formula; space group; case; functional; remark; result; measured
Ag₃Y₃Si₂Ge; #189; (101̄0)-oriented surface, 12.1 Å film; hybrid DFT (HSE06); doubtful: it includes the strain energy of another functional's geometry; γ_surf 1.5 J/m^2; -
Al₄CuPt; #12; (100)-oriented surface, 13.4 Å film; hybrid DFT (HSE06); -; computed electronic band gap 0.0 eV; -
Zr₂S₃; #148; (112̄0)-oriented surface, 9.2 Å film; hybrid DFT (HSE06); doubtful: it includes the strain energy of another functional's geometry; γ_surf 0.8 J/m^2; -
Zn₃Cd₅Se₈; #8; -; rev-vdW-DF2; -; "computed largest gap near E_F 0.535 eV; computed highest occupied to lowest unoccupied eigenvalue gap 0.535 eV"; -
ZnCd₆MgSe₈; #119; neutral interstitial O atom, 32-atom cell, from the pure elements; DFT (r2SCAN); -; ΔE_f -0.2 eV; -
La2FeCoO6; R-3; (11-20) surface, 10.9 Å film; r2SCAN+rVV10; doubtful: it includes the strain energy of another functional's geometry; γ_surf 1.5 J/m^2; -
CdC4N2H4Cl2; C2/m; (100) surface, 5.8 Å film; DFT (PBEsol); -; γ_surf 0.1 J/m^2; -
Al₂Cu₂TeSeS₂; #1; -; PET-MAD-S 1.6+D3(BJ) (machine-learned potential); -; E_f -0.8 eV/atom; -
In₃Ag₃Mg; #148; (0001)-oriented surface, 11.1 Å film; hybrid DFT (HSE06); doubtful; DOS near E_F (about ±0.2 eV) 0.308 states/eV per atom; -
L12 Fe3Ni; Pm-3m; -; WC; -; "DOS near E_F (about ±0.2 eV) 1.469 states/eV per atom; mean Fermi speed 2.430 10⁵ m/s; spin polarization near E_F 18.19 %; highest spin moment of any atom 1.880 μ_B"; -
LiH₂SeI; #51; neutral vacancy on the Li sublattice, 40-atom cell; DFT (r2SCAN); -; "computed largest gap near E_F 3.798 eV; computed highest occupied to lowest unoccupied eigenvalue gap 0.000 eV"; -
LaYSn2Sb2O12; P31m; -; WC; doubtful: it includes the strain energy of another functional's geometry; E_f -2.1 eV/atom; -
Co₂Fe₃Mn; #65; -; PET-OMat-S (machine-learned potential); -; compression modulus 163 GPa; -
GeBiSbTe₄; -; Sn at the Bi position in a sheet, 1 in 4; DFT (r2SCAN); doubtful: the k-mesh, or the interpolation on it, may be too coarse; work function 5.0 eV; -
HgTeCl; #2; freestanding sheet, 1 layer; PET-OMAD-S+D3(BJ) (machine-learned potential); -; E_f -0.2 eV/atom; -
Al₂Ir; #189; (101̄0)-oriented surface, 6.1 Å film; TM; -; work function 4.6 eV; -
V₃Ba₂O₉; #4; -; DFT (PBEsol); -; "computed largest gap near E_F 1.821 eV; computed highest occupied to lowest unoccupied eigenvalue gap 0.031 eV"; -
Cu₃NiCo₃; #160; (112̄0)-oriented surface, 3.7 Å film; DFT (PBEsol); -; work function 4.6 eV; -
CmCl₃; #176; -; PBEsol+U; -; highest spin moment of any atom 6.772 μ_B; -
Cr₅V₃; #123; -; MS-B86bl; -; DOS near E_F (about ±0.2 eV) 0.613 states/eV per atom; -
Pd₄Co₇Fe; #156; Zn at the Co position (site 1 of 7), 3.57% Zn; DFT (PBEsol); -; "DOS near E_F (about ±0.4 eV) 1.085 states/eV per atom; spin polarization near E_F -55.92 %; net magnetic moment of the simulation cell (spin only) 61.03 μ_B; highest spin moment of any atom 2.501 μ_B"; -
AlGa₃InP₅; #44; (100)-oriented surface, 7.8 Å film; DFT (r2SCAN); -; conduction band minimum below the vacuum level 4.1 eV; -
Mo3CrC4; Imm2; (100) surface, 4.3 Å film; BLYP; -; work function 3.7 eV; -
Zr2Se; P63/mmc; -; DFT (r2SCAN); -; DOS near E_F (about ±0.2 eV) 0.520 states/eV per atom; -
Nb3WAl2C2; P3m1; -; DFT (r2SCAN); -; DOS near E_F (about ±0.4 eV) 0.357 states/eV per atom; -
FrAgSnCl4F2; C2; -; hybrid DFT (HSE06); doubtful: two programs disagree under PBEsol; b-axis lattice constant 12.39 Å; -
SrCa2In2Ge; Cmcm; (010) surface, 11.7 Å film; DFT (PBEsol); -; DOS near E_F (about ±0.2 eV) 0.450 states/eV per atom; -
Zn₂AgSc₄Mg; #166; -; DFT (r2SCAN); -; mean atomic volume 20 Å3/atom; -
scheelite YLiF₄; -; (001)-oriented surface, 10.7 Å film; r2SCAN+SOC; -; computed E_g^dir 7.932 eV; bulk YLiF4 (I41/a): optical gap 10.5 eV (host band transition energy)
Cu₂Zr₂Si₂AsP; #99; Fe at the Cu position, 1 in 8; PBEsol+DMFT; -; "maximum long-time d-shell magnetic moment in the paramagnetic phase 1.657 μ_B; maximum equal-time d-shell moment 2.123 μ_B"; -
Zn₄Pt₅W; #123; (101)-oriented surface, 5.5 Å film; hybrid DFT (HSE06); -; computed electronic band gap 0.0 eV; -
γ-InSe; #160; Cu at the Se position (site 1 of 2), 1 in 14; DFT (PBEsol); doubtful: it includes the strain energy of another functional's geometry; ΔE_sub 3.1 eV; -